Simulation summary

Within r2SCAN, Y6Au5Sn in Cmmm, #65 is found to have a density of states N(E) averaged over approximately E_F ± 0.4 eV of 0.599 states/eV per atom.
Within PBEsol, Rh-site Ag (Ag_Rh) (next to 8 Rh and 4 V) in VRh6Ga in P4/mmm, #123 (1 in 24) is found to have a density of states N(E) averaged over approximately E_F ± 0.4 eV of 0.881 states/eV per atom.
LaCuIn in P31m, #157 was studied in PBEsol, where its density of states N(E) averaged over approximately E_F ± 0.4 eV equals 0.654 states/eV per atom.
Al substituting for Pt in Hf4PtPd in P4/mmm (1 in 4) was studied in HISS, where its density of states N(E) averaged over approximately E_F ± 0.4 eV equals 0.471 states/eV per atom.
Within HSE06, a neutral Ga-on-Au antisite (GaAu) (5-fold site) in Ba2Au3AgGa4 in P-4m2, #115 (30-atom cell) is found to have a density of states N(E) averaged over approximately E_F ± 0.4 eV of 0.438 states/eV per atom.
Within HSE12s, TiIr3 in P6_3/mmc, #194 is found to have a density of states N(E) averaged over approximately E_F ± 0.4 eV of 0.518 states/eV per atom.
CaAu2 in Imma, #74 was studied in r²SCAN+D4, where its density of states N(E) averaged over approximately E_F ± 0.4 eV equals 0.312 states/eV per atom.
Within MS-PBEl, Y-site Ta (TaY) (site 1 of 3) in Y5Ag in P4/mmm, #123 (1 in 20) is found to have a density of states N(E) averaged over approximately E_F ± 0.4 eV of 1.332 states/eV per atom.
Within HISS, a neutral Sn-site vacancy (VSn) in Mg2TiSn in P4/mmm, #123 (32-atom cell) is found to have a density of states N(E) averaged over approximately E_F ± 0.4 eV of 0.385 states/eV per atom.
Vanadium-site Pt (Pt_V) in A15 V3Ir in Pm-3n, #223 (1 in 24) was studied in TM, where its density of states N(E) averaged over approximately E_F ± 0.4 eV equals 0.838 states/eV per atom.
Within HSE06, a neutral Ir vacancy in Zr3Ti2Ir3 in P63/mcm (32-atom cell) is found to have a density of states N(E) averaged over approximately E_F ± 0.4 eV of 0.792 states/eV per atom.
Within PBEsol, C-site P (PC) (next to 6 W) in Hf2W2C3Si in P6_3/mmc, #194 (5.56% P) is found to have a density of states N(E) averaged over approximately E_F ± 0.4 eV of 0.368 states/eV per atom.
Within r2SCAN, Nb-site Cr (CrNb) in β-W-type Nb3In (1 in 24) is found to have a density of states N(E) averaged over approximately E_F ± 0.4 eV of 1.109 states/eV per atom, a spin polarisation of the electronic states near the Fermi level of -3.18 % and a largest local magnetic moment (spin contribution) of 3.193 μ_B.
A neutral Cu vacancy (site 1 of 4) in Cu8In3Sn in Cm (36-atom cell) was studied in r2SCAN, where its density of states N(E) averaged over approximately E_F ± 0.4 eV equals 0.233 states/eV per atom.
Within HISS, Cu2Zn3 in Fdd2, #43 is found to have a density of states N(E) averaged over approximately E_F ± 0.4 eV of 0.154 states/eV per atom.
Within r2SCAN, Fe substituting for Ni in La2YNi in P4mm (1 in 8) is found to have a density of states N(E) averaged over approximately E_F ± 0.4 eV of 1.177 states/eV per atom.
Within r2SCAN, WN2 (tungsten dinitride) in Fm-3m, #225 is found to have a density of states N(E) averaged over approximately E_F ± 0.4 eV of 0.597 states/eV per atom.
LaYGaAl in F-43m, #216 was studied in MS-B86bl, where its density of states N(E) averaged over approximately E_F ± 0.4 eV equals 0.471 states/eV per atom.
A neutral P-on-Pt antisite (PPt) in TmPtP in P-6m2, #187 (24-atom cell) was studied in HSE06, where its density of states N(E) averaged over approximately E_F ± 0.4 eV equals 0.296 states/eV per atom, its spin polarisation of the electronic states near the Fermi level equals -5.31 %, its net μ_spin per cell equals 16.12 μ_B and its largest local magnetic moment (spin contribution) equals 2.005 μ_B.
Within HSE06, a neutral Ga-on-Sc antisite (GaSc) in ScAuGa in P6_3/mmc, #194 (36-atom cell) is found to have a density of states N(E) averaged over approximately E_F ± 0.4 eV of 0.353 states/eV per atom.
A neutral Ru-site vacancy (VRu) (13-fold site) in WRu3Si2 in P4/mmm, #123 (24-atom cell) was studied in rev-vdW-DF2, where its density of states N(E) averaged over approximately E_F ± 0.4 eV equals 0.467 states/eV per atom.
Within WC, Al2NP in P-4m2, #115 is found to have a density of states N(E) averaged over approximately E_F ± 0.4 eV of 0.152 states/eV per atom.
La4Se3S in Pm-3m, #221 was studied in LDA, where its density of states N(E) averaged over approximately E_F ± 0.4 eV equals 0.590 states/eV per atom.
Ta substituting for Cu in PtCu3 in Pm-3m (1 in 24) was studied in PBEsol, where its density of states N(E) averaged over approximately E_F ± 0.4 eV equals 0.333 states/eV per atom.
Within HSE06, a neutral Zn-on-Ga antisite (ZnGa) (4-fold site) in Sr2ZnGa2 in C2/m, #12 (30-atom cell) is found to have a density of states N(E) averaged over approximately E_F ± 0.4 eV of 0.488 states/eV per atom.
MgTaN2 in I4_1/amd, #141 was studied in PBEsol, where its density of states N(E) averaged over approximately E_F ± 0.4 eV equals 0.203 states/eV per atom.
rock-salt neptunium monotelluride was studied in LDA, where its density of states N(E) averaged over approximately E_F ± 0.4 eV equals 3.619 states/eV per atom, its spin polarisation of the electronic states near the Fermi level equals 86.43 % and its largest local magnetic moment (spin contribution) equals 3.849 μ_B.
Within MS-B86bl, a neutral N vacancy in ZrTiN2 in I41/amd (32-atom cell) is found to have a density of states N(E) averaged over approximately E_F ± 0.4 eV of 0.412 states/eV per atom.
Within optB86b-vdW, Mn substituting for Cr in CrTaC2 in R-3m (25% Mn) is found to have a density of states N(E) averaged over approximately E_F ± 0.4 eV of 0.519 states/eV per atom, a spin polarisation of the electronic states near the Fermi level of 20.71 %, a net μ_spin per cell of 6.573 μ_B and a largest local magnetic moment (spin contribution) of 1.949 μ_B.
Within revTPSS, IrInO4 in P2_1/c, #14 is found to have a density of states N(E) averaged over approximately E_F ± 0.4 eV of 0.536 states/eV per atom.
PtCu2Al in P4/mmm, #123 was studied in PBEsol, where its density of states N(E) averaged over approximately E_F ± 0.4 eV equals 0.364 states/eV per atom.
Pt-site Ag (AgPt) in Ti2RhPtCu2Al2 in P-4m2, #115 (1 in 4) was studied in HSEsol, where its density of states N(E) averaged over approximately E_F ± 0.4 eV equals 0.390 states/eV per atom.